## tungsten oxide (WO₃) (No. 129), (100)-plane biaxial strain: -3.6%, cell clamped out of plane
r2SCAN results
maximum phonon frequency at Γ (simulation cell): 1148 cm⁻¹
E(ε) − E(0): 46.85 meV per atom
average in-plane normal stress (+ tensile, − compressive): -16.73 GPa

## WFe₄ intermetallic (No. 69)
PET-OMat-S (machine-learned potential) results
maximum phonon frequency at Γ (simulation cell): 285.8 cm⁻¹

## KClF (No. 139)
SevenNet-l3i5 (machine-learned potential) results
maximum phonon frequency at Γ (simulation cell): 433.0 cm⁻¹

## Ca₂La₄In₂SO (No. 139)
r2SCAN results
remark: doubtful
maximum phonon frequency at Γ (simulation cell): 351.8 cm⁻¹

## ordered Hf₀.₂₅Zr₀.₇₅O₂ (No. 121)
PBEsol results
maximum phonon frequency at Γ (simulation cell): 694.3 cm⁻¹
enthalpy of mixing ΔH_mix from the P42/nmc end members HfO₂ and ZrO₂: 0.654 meV per atom

## CaYAu₂Zn₂ intermetallic (No. 12)
PET-MAD-S 1.6 (machine-learned potential) results
maximum phonon frequency at Γ (simulation cell): 197.6 cm⁻¹

## Bi2TeSe2 (C2/m)
LDA results
maximum phonon frequency at Γ (simulation cell): 167.4 cm⁻¹

## SrZn₂Cl₄F₂ (No. 12)
SevenNet-0+D3(BJ) (machine-learned potential) results
maximum phonon frequency at Γ (simulation cell): 389.9 cm⁻¹

## Cd3Hg3Se2TeS3 (Cm)
r2SCAN results
remark: doubtful: differences from other cells or methods may come from unequal k-meshes, smearings or other settings
maximum phonon frequency at Γ (simulation cell): 264.8 cm⁻¹

## ordered Si₀.₅Ge₀.₅ (No. 53)
r2SCAN results
maximum phonon frequency at Γ (simulation cell): 495.8 cm⁻¹

## CaYAu₂Li₂ intermetallic (No. 8)
PET-MAD-S 1.6 (machine-learned potential) results
maximum phonon frequency at Γ (simulation cell): 381.9 cm⁻¹
enthalpy of mixing ΔH_mix from the Imm2 end members CaAuLi and YAuLi: -5.875 meV per atom

## Zr₃SeS₂H₃Cl₃ (No. 8)
r²SCAN+D3(BJ) results
maximum phonon frequency at Γ (simulation cell): 1366 cm⁻¹
enthalpy of mixing ΔH_mix from the R3m end members ZrSHCl and ZrSeHCl: 0.356 meV per atom